Simulation summary

r2SCAN+D3(BJ) predicts that V2CSe2 (space group R-3m) (on the lattice of Nb2CSe2) has a mean NN distance of 2.312 Å and a ⟨dNN⟩ (V site, 3-fold coordination) of 2.168 Å.
BEEF-vdW predicts that the Ta-Ag compound Ta2Ag (space group I4/mmm) has a theoretical band gap Eg of 0.00 eV.